BAs (F$\bar{4}$3m), under [111] uniaxial tensile stress by HSE06 on r²SCAN geometries (remark: the same calculation in r2SCAN missed its lab check) => ideal tensile strength (ITS) estimate at the critical strain from r2SCAN 30.8 GPa
Ru(0001), with a quarter layer of O in hcp hollows (2×2), I atom (bonded to Ti) of intact adsorbed TiI4, coverage 0.99 per nm² by r²SCAN on r²SCAN+rVV10 geometries (remark: partly dissociated, with a bond stretched by over 18%; at best metastable, as a reacted form is lower; a bond of the surface opens) => atoms-in-molecules (AIM) charge on I in the ground state -0.50 e, Bader charge on I in the core-hole state, including the charge of the hole 0.02 e, change in adsorbate Bader electron population from the ground state to the core-hole state (overestimates electron transfer) 0.85
interstitial Cu in amorphous Ta$_{50}$Si$_{20}$N$_{30}$, geometry-optimized from the largest cavities, site average by r²SCAN (remark: a learned potential made the glass) => Bader charge of Cu at its equilibrium site -0.45 e, Bader volume of Cu at its equilibrium site 13.3 Å3, magnetic moment on Cu at its relaxed site 0.0 μ_B, d$_{NN}$ of Cu at its relaxed site 2.18 Å
Al$_3$Zr (I4/mmm), substitutional O (O_Al) in the off-centre configuration, 4c sublattice of Al, Strukturbericht D0_23 by r²SCAN + defect scattering theory (remark: not checked against measurements) => Δρ$_0$,avg/c in the dilute limit 45.2 μΩ cm per at.%, dρ_0,a/dc (c → 0) 30.3 μΩ cm per at.%, residual resistivity increase per at.% of defects along [001], dilute limit 75.1 μΩ cm per at.%
single Li atom on free-standing graphene with a double vacancy in its 555-777 reconstruction by r²SCAN+rVV10 (remark: this method missed its lab check) => E$_b$ at the lowest-energy site, relative to the free atom (positive = bound) 2.66 eV, energy of the transition state for crossing the sheet, with the free atom as zero 0.17 eV, relative energy of the deepest site (zero: Li atom in its bulk) -1.04 eV, relative energy of the pass-through transition state (zero: Li atom in its bulk) 1.79 eV, energy of the most strongly bound site measured from the adatom state on the pristine sheet -1.27 eV, relative energy of the pass-through transition state (zero: adatom on pristine sheet) 1.56 eV
amorphous InGaZnO$_4$ with an O vacancy, quenched at a rate of 3 K/ps, 168-atom supercell, sample 7, E$_F$ at the CBM, referenced to ½O$_2$ by HSE (remark: a learned potential made the glass; not checked against measurements) => formation plus migration energy for long-range diffusion, from the lowest-energy site, charge state +2 4.02 eV
the (111)[1-10] symmetric tilt grain boundary in rutile TiO2 by r²SCAN (remark: from thin grains and few k-points, so it can be tenths of an eV off; the two grains' band edges are offset, which narrows the gap; may depend on the cell's size) => position of the highest occupied level relative to the bulk valence band edge -0.13 eV, lowest unoccupied level relative to the bulk CBM 0.07 eV
benzotriazole adsorbed on bare monoclinic WO3(001), adsorbed as the whole molecule, 0.92 per square nanometre by r²SCAN+rVV10 => d$_{min}$(N_ads-W_surf) 2.36 Å, N-H(ads)···O hydrogen bond length (shortest, H···O) 1.74 Å, largest-magnitude change in N-H bond length on adsorption (signed) 0.021 Å, largest change in d(N–N) from the free to the adsorbed molecule -0.014 Å, largest-magnitude change in C-N bond length on adsorption (signed) -0.014 Å
the reaction CH3NH* → CH2NH* + H* on Si-terminated tetragonal WSi2(112) by RPBE//rev-vdW-DF2 => forward activation barrier from the adsorbed reactant 1.39 eV
polar orthorhombic (Pca21) HfO2 with Mg on 6.25% of the cation sites and compensating vacancies on 3.12% of the O sites, stress-free, one quasi-random Hf30Mg2O62 cell, single domain, axis 1 the long one and 3 along the polarization as counted from fluorite by r²SCAN (remark: not checked against measurements) => piezoelectric modulus e$_{33}$ -0.77 C/m2, piezoelectric modulus e$_{31}$ -1.12 C/m2, piezoelectric modulus e$_{32}$ -1.07 C/m2, piezoelectric modulus e$_{15}$ -0.09 C/m2, piezoelectric modulus e$_{24}$ 0.60 C/m2
O$_2$ molecule at an interstitial site in amorphous InGaZnO with an In:Ga:Zn ratio of 2:1:2, adjacent to a void, where the 0 charge state is a spin-triplet O$_2$ molecule with one O coordinated to Zn at 2.36 Å and the other to no cation by HSE06 (relaxed in HSE06) (remark: a learned potential made the glass; not checked against measurements, and a related check on crystals missed; one site in one model) => transition level ε(0/2-) measured down from the CBM 0.30 eV, transition level ε(0/-) measured down from the CBM 0.40 eV, transition level ε(-/2-) measured down from the CBM 0.20 eV
SiC (P63mc), S on C's site at the Si core of the basal 30° Shockley partial, 4H polytype, Burgers vector 1/3⟨1-100⟩, line along ⟨11-20⟩, glide plane (0001), core structure: glide set, with its core atoms paired along the line, one defect per 12.3 Å of line by r²SCAN (remark: not checked against measurements) => +2/+1 charge-state transition energy at the dislocation core, referenced to the bulk valence band edge 1.96 eV, +1/0 charge-state transition energy at the dislocation core, referenced to the bulk valence band edge 2.33 eV, (+2/+1) transition level above the bulk valence band maximum for the defect in bulk material 2.11 eV, (+1/0) transition level above the bulk valence band maximum for the defect in bulk material 2.38 eV
MoP (P$\bar{6}$m2), free-standing (0001) nanofilm (thickness 0.8 nm), 5 atomic planes, Mo termination on each side, ordered Cl adsorption on the top surface at 5.5 atoms nm⁻², [1$\bar{1}$00] transport at 300 K by RPBE on rescaled r²SCAN geometries (remark: not checked against measurements; the adsorbed atoms are so close that they probably repel and overlap; for the clean film: functionals differ widely on its moments) => ballistic conductance normalised by that of the bare film for the same transport direction 0.724
Cl-covered Si(001)-2×1 with rebonded SB steps, reaction SiH3(g) + Cl* → SiH3Cl(g) (abstraction by a radical) at a surface Si atom that is rebonded to a step, 4.73 nm² cell by r²SCAN+rVV10 (remark: this method missed its lab check on barriers; a barrierless path may exist; an electron probably moves on adsorption; the surface has already gained unpaired spins) => activation barrier relative to the adsorbed state 0.17 eV
TiN(111) covered by 2/3 ML O + 1/3 ML OH, both on the N sites that continue the bulk lattice, C atom (bonded to H and 2 C; one of 5 alike) of intact adsorbed benzaldehyde, coverage = 1.08/nm2 by RPBE ΔSCF on r²SCAN+rVV10 geometries (remark: not checked against measurements; an idealized termination; a bond of the surface opens) => core-level C 1s binding-energy shift (relative to C bonded to H and 2 C in gaseous benzaldehyde, 1.38 and 1.40 Å from its heavy neighbours, after adding the adsorbate-free surface's work function) -2.83 eV
a-InGaZnO (In:Ga:Zn = 2:2:1), O atom (bonded to 2 In, 1 Ga and 1 Zn; to 1 In, 1 Ga and 1 Zn without the defect; 3.49 Å from the defect) at interstitial H (charge +1; as a hydroxyl; nearest metals Zn at 2.5 Å, Zn at 2.7 Å, Ga at 2.8 Å, In at 2.8 Å and In at 2.9 Å) by LAK on r²SCAN geometries (remark: such values missed their lab check; a learned potential made the glass) => ¹⁷O quadrupole coupling C_Q (eQV_zz/h) -2.76 MHz
Cl transfer from adsorbed Al(N(CH$_3$)$_2$)3Cl to the Al-terminated Al$_3$Ta(110) surface to leave adsorbed Al(N(CH$_3$)$_2$)3 by rev-vdW-DF2 (remark: this method missed its lab check) => forward activation barrier from the adsorbed reactant 0.74 eV
amorphous SiO$_2$ surface at a coverage of 4.1 F atoms per nm², C atom (in C4H8O; bonded to H, O and C, and to O of the surface) of reacted butanal (inserted into a surface Si-O bond), coverage = 0.69/nm2 by r²SCAN on r²SCAN+rVV10 geometries (remark: one small patch, and a learned potential made the glass; the surface is metastable, as it has a lower form; other products may be lower) => atoms-in-molecules (AIM) charge on C in the ground state 1.05 e, Bader charge on C in the core-hole state, including the charge of the hole -0.01 e, change in adsorbate Bader electron population from the ground state to the core-hole state (overestimates electron transfer) 0.61
gaseous cyclo[C(O)CH2CHCHCHCHCHCH], 10 Pa in 100 Pa N$_2$ by unimolecular rate theory on r²SCAN-D4//PBE0-D3(BJ) (remark: the same calculation in ωB97M-V missed its lab check on main-group rates; faster routes may be missing; a species has a lower, rearranged form) => log10 of the upper limit to the total single-step unimolecular decomposition rate in s⁻¹ at 100 °C -30.2, log10 of the upper limit to the total single-step unimolecular decomposition rate in s⁻¹ at 200 °C -20.3, log10 of the upper limit to the total single-step unimolecular decomposition rate in s⁻¹ at 300 °C -13.9, log10 of the upper limit to the total single-step unimolecular decomposition rate in s⁻¹ at 400 °C -9.3, temperature at which the upper bound on the total single-step unimolecular decomposition rate constant reaches 0.01 s⁻¹ 665 °C
a-InGaZnO (In:Ga:Zn = 2:1:1), O atom (neighbours Zn at 1.99 Å (which has 4 O), In at 2.07 Å (5 O), In at 2.24 Å (6 O); 2.63 Å from the defect) at interstitial H (charge -1; as H on metal; nearest metals In at 1.7 Å, In at 2.1 Å, Zn at 2.5 Å, In at 3.2 Å and In at 3.4 Å) by HSE06 ΔSCF on r²SCAN geometries (remark: not checked against measurements; a learned potential made the glass; usually not the lowest form at this charge; includes a lasting rearrangement of the glass; without the cell's charged background, about 0.2 eV higher per unit of positive charge) => ΔBE(O 1s) relative to the O mean in the defect-free film -0.97 eV
TiO$_2$ in the rutile structure with Hf occupying 1 of the Ti sites in 8 formula units, C2/m phase, (110) film, biaxial strain of +2% by DD-PBE0 on r²SCAN+rVV10 geometries (remark: not checked against measurements; for one orientation of the dopants; its symmetry isn't settled) => calculated E$_g$ 3.34 eV
the gas-phase dissociation MoO(OH) → MoO + OH by r²SCAN-D4//ωB97X-D3(BJ) (remark: not checked against measurements) => BDE at 0 K 4.88 eV
Mo2C (Pbcn), Al migration by the vacancy mechanism, on Mo's site, paired with a vacancy of Mo, axes a < c < b by PBEsol on r²SCAN geometries (remark: not checked against measurements; activation energies built on it missed their lab check) => E$_m$ along [101] 2.73 eV, upper limit of the migration energy within the (010) plane 2.75 eV, upper bound on the 3D migration barrier 2.83 eV, energy of the highest solute–vacancy exchange transition state above the lowest-energy solute–vacancy pair 2.64 eV
CH$_3$N(CH$_2$)CHC(CH$_2$)O* decomposition to CH$_3$NCHC(CH$_2$)O* + CH$_2$* on an Ni-terminated δ-Ni$_2$Si(100) slab with axes labelled so that b < a < c by harmonic transition-state theory on rev-vdW-DF2 (remark: this method missed its lab check on barriers) => log₁₀ of the forward rate constant k$_f$ (s⁻¹) at 200 °C 2.1, log₁₀ of the forward rate constant k$_f$ (s⁻¹) at 300 °C 4.0, log₁₀ of the forward rate constant k$_f$ (s⁻¹) at 400 °C 5.4, log₁₀(k_−1/s⁻¹), reverse step, per site with θ = 1 for each reacting adsorbate, T = 300 °C 2.1